{"formula": "K2NpPuBr8", "sg": "P-1", "xc": "r2SCAN+rVV10", "effective density of valence states at 300 K [per cm³]": 7.2e+20, "distance to the next valence band of its spin [eV]": 0.10, "distance to the valence top of the other spin [eV]": 1.80}
{"formula": "Y2Pt", "sg": "Pnma, orthorhombic", "xc": "r2SCAN", "absorption of a small sphere in water (400 to 700 nm) [μm²/μm³]": 22, "absorption of a small sphere in water (700 to 1350 nm) [μm²/μm³]": 7.2}
{"formula": "BaCe2CoN4", "sg": "Cmcm, orthorhombic", "xc": "r2SCAN", "electron density of states mass [m_e]": 11, "effective density of conduction states at 300 K [per cm³]": 9.6e+20, "distance to the next conduction band of its spin [eV]": 0.00, "hole mass [m_e]": 4.1, "hole density of states mass [m_e]": 8.6, "effective density of valence states at 300 K [per cm³]": 6.3e+20}
{"formula": "Ir2Zn3", "sg": "C2/m, monoclinic", "xc": "r2SCAN", "states at the Fermi level [per eV per atom]": 0.42}
{"formula": "SrCaLaSbO6", "sg": "Pc", "xc": "r2SCAN", "mean electron effective mass [electron masses]": 0.68}
{"formula": "C3F4", "sg": "Pbcn, orthorhombic", "xc": "HSE06", "calculated band gap [eV]": 6.65}
{"formula": "Sr2MnN3", "sg": "Cmce, orthorhombic", "xc": "r2SCAN", "field gradient Vzz (Mn) [×10²¹ V/m²]": 0.95, "field gradient's asymmetry (Mn)": 0.64, "quadrupole coupling size (Mn) [MHz]": 7.62, "highest NQR line (Mn) [MHz]": 2.14}
{"formula": "ScNi4P3", "sg": "P4/mmm, tetragonal", "xc": "r2SCAN", "elastic constant (C11) [GPa]": 290, "elastic constant (C12) [GPa]": 92.5, "elastic constant (C13) [GPa]": 141, "elastic constant (C33) [GPa]": 297, "elastic constant (C44) [GPa]": 85.7, "elastic constant (C66) [GPa]": 48.4}
{"formula": "C6N3S2F8", "sg": "P-1", "xc": "r2SCAN + SOC", "r2SCAN gap with the coupling [eV]": 0.94}
{"formula": "Sc6NiRu2", "sg": "Fmmm", "xc": "r2SCAN", "mean Bader charge (Sc) [e]": 1.23, "mean Bader charge (Ni) [e]": -2.06, "mean Bader charge (Ru) [e]": -2.66}
{"formula": "Fe4NiPt5", "sg": "P4/mmm, tetragonal", "xc": "r2SCAN", "interband ε2 (3 eV)": 15, "interband ε2 (5 eV)": 6.4}
{"formula": "ferrous carbonate", "sg": "C2/c, monoclinic", "xc": "r2SCAN+U", "elastic constant (C46) [GPa]": 45.1}